- Co₂RuNb (space group Pmm2): PBE volume per atom 13.0 Å³ per atom
- Cs2BiSbO4 (space group C2), C2 order with 33% unlike pairs: PBE+D3 energy relative to the C2 ordering with 100% unlike pairs 0.524 meV atom⁻¹
- NiMnP (space group P-62m), under biaxial strain of +0.8% in the (11-20) plane: PBEsol net magnetization 0.75 Bohr magnetons per atom
- PtNiGeSi (space group Pm), at 7.5 GPa: PBEsol maximum distance from Pt to its first-shell neighbors 2.878 Å, volume change -3.803 %
- Sn₂Mn₃Zr₃ (space group P-6m2): MACE-MPA-0 (machine-learned potential) isotropic shear modulus μ (Hill approximation) 17.19 GPa, E_VRH 47.41 GPa, C11 88.79 GPa, C12 72.40 GPa, C13 40.92 GPa, C33 103.5 GPa
- MoSe₂, atomically thin sheet, constrained to the MoS₂ lattice: PBE harmonic mean of the directional hole effective masses 0.782 m0
- CdMgSSe (space group Pmm2), +0.5% [010] uniaxial strain: PBEsol unit-cell parameter a 4.169 Å, lattice parameter b 4.189 Å, lattice parameter c 17.45 Å, volumetric mass density 4.049 g/cc, average nearest-neighbour interatomic distance 2.520 Å, shortest Mg nearest-neighbour distance 2.463 Å
- MnAu (space group Pm-3m), +0.5% uniaxial strain along [001]: PBE net magnetization 0.00 Bohr magnetons per atom